Ca2Pt4ZnGe3 (P-4m2) was studied in r2SCAN, where its states at Fermi level with spin-orbit coupling equals 0.51 per eV per atom.
Within r2SCAN, ordered Sr0.75Ca0.25Sn4 (Imm2) is found to have a nearest neighbours (Sn–Sn) of 2.89 Å, a nearest neighbours (Ca–Sn) of 3.38 Å and a nearest neighbours (Sr–Sn) of 3.46 Å.
PbMgNiO4 (Imma) was studied in r²SCAN+U, where its mean Bader basin volume (Pb) equals 13.3 Å³, its mean Bader basin volume (Mg) equals 5.6 Å³, its mean Bader basin volume (Ni) equals 9.0 Å³ and its mean Bader basin volume (O) equals 14.4 Å³.
C10H10N4O (P-1) was studied in r²SCAN+rVV10, where its hole mass (at 11° from a) equals 4.5 m_e, its hole mass (at 11° from the normal to the ac plane) equals 7.4 m_e and its hole mass (at 18° from c) equals 24 m_e.
Cs2KMnF6 (I4/mmm) was studied in r²SCAN+U, where its magnetisation equals 0.25 T.
Within r²SCAN+rVV10, Mg2AuGaSe4 (I-42m) is found to have a mean electron mass of 0.15 m_e.
Within r2SCAN, Zr3CoN (Cmcm) is found to have a plasma frequency of 2.91 eV, a rms Fermi velocity of 3.47 ×10⁵ m/s, a resistivity times mean free path of 21.3 ×10⁻¹⁶ Ω m², a lowest plasma frequency of 2.37 eV, a highest plasma frequency of 3.60 eV and a resistivity times mean free path along best axis of 14.1 ×10⁻¹⁶ Ω m².
Within r²SCAN+rVV10, Rb3LaSb2Te6 (C2/m) is found to have an electrons per atom (filled shells, Rb 4p) of 6.0, a band centre from the valence band top (filled shells, Rb 4p) of -11.14 eV, an electrons per atom (filled shells, La 5d) of 1.8, an electrons per atom (filled shells, La 4f) of 0.2, a band centre from the valence band top (filled shells, La 4f) of -0.79 eV and an electrons per atom (filled shells, Sb 5s) of 2.0.